Simulation summary

When the gas-phase reaction NbHF4 → NbF3 + HF is calculated with r²SCAN-D4//PBE0-D3(BJ) (remark: not checked against measurements; a ground state's spin is unsure), the ΔrH(298 K) is 249.6 kJ mol⁻¹.
When the reaction CH3N* → CH2N* + H* on Al-terminated θ-CuAl2(001) is calculated with r²SCAN+rVV10//rev-vdW-DF2 (remark: the same calculation in rev-vdW-DF2 missed its lab check), the E_a from the adsorbed reactant is 1.41 eV.
When P at the symmetric Σ7 [-111] tilt grain boundary on the (321) plane in bcc W (substituting for W 0.6 Å from the boundary plane, one solute atom per 0.94 nm²) is calculated with r²SCAN (remark: this method missed its lab check), the dopant or impurity segregation energy, bulk W substitutional site as zero (negative if trapped) is -1.98 eV.
We ran LAK on r²SCAN geometries on SnO2 (P42/mnm) with Cl on 1.56% of the O sites (8.6×10²⁰ cm⁻³) (periodic array of neutral dopants, at the undoped r2SCAN lattice, site symmetry mm2, no spin-orbit coupling) (remark: the same calculation in HSE06 missed its lab check; another form is close in energy, and other methods may prefer it) and found that its optical band gap widening of the undoped host with the same number of electrons in the rigid-band model is 1.238 eV, its optical effective mass m*_opt from rigidly filling the undoped host's conduction band with as many electrons is 0.381 m₀ and its unscreened plasma energy E_p for an equal density of conduction electrons in the frozen band structure of the undoped crystal is 1.77 eV.